crystal & space group & theory & result \\
\hline
Pb4MgTiNb2O12 & Pmm2 & r2SCAN & m$_h$* (∥ b) 0.35 mₑ; m$_h$* (∥ c) 0.89 mₑ; m$_h$* along a 0.95 mₑ \\
V$_{12}$IrSn$_3$ & Pmmm, No. 47 & r2SCAN & stiffness coefficient c$_{11}$ 275 GPa; stiffness coefficient c$_{12}$ 80.0 GPa; stiffness coefficient c$_{13}$ 71.6 GPa; stiffness coefficient c$_{22}$ 273 GPa; stiffness coefficient c$_{23}$ 65.8 GPa; stiffness coefficient c$_{33}$ 282 GPa \\